Calculated properties

the Ti-terminated 211 MAX-type Ti$_2$SnC(0001)–TiN(001) interface was studied in r2SCAN+rVV10, where its W$_{sep}$ equals 2.99 J/m², its W$_{adh}$ (upper limit 2 × metal surface energy) equals 2.99 J/m² and its interfacial distance equals 2.12 angstrom.

Within r2SCAN+rVV10 with HSE06 band edges, GaN(0001)A (P6$_3$mc)/CaF$_2$(111) (Fm$\bar{3}$m) is found to have a hole barrier from GaN into CaF$_2$ of 2.16 eV and an electron barrier from CaF$_2$ into GaN of -4.14 eV.

Within r2SCAN+rVV10, a NaErS$_2$(10$\bar{1}$4) (R$\bar{3}$m)/PbTiO$_3$(100) (P4mm) junction is found to have a W$_{sep}$ of 1.69 J/m², a shortest distance across the interface of 2.39 angstrom and an interface dipole potential of 0.59 eV.

the sinoite-type Si$_2$N$_2$O(110)–Pt(111) interface was studied in r2SCAN+rVV10 with HSE06 band edges, where its φ$_{Bn}$ equals 4.58 eV.